Pb2SeTe (space group P2/m), (110) surface, 3.8 Å film | PET-OMAD-S (machine-learned potential) | surface energy γ: 0.49 J/m²
In4AlP2Sb3 (space group Cm), (010) surface, 4.4 Å film | SevenNet-l3i5 (machine-learned potential) | surface energy γ: 0.36 J/m²
Ni3AuZn2(110) slab (space group P4/mmm, no. 123), 4.0 Å film | r²SCAN | surface energy γ: 1.51 J/m²
BaCdOPo (space group P63mc), (11-20) surface, 11.1 Å film | r2SCAN+D4 (remark: doubtful: it includes the strain energy of another functional's geometry) | surface energy γ: 0.39 J/m²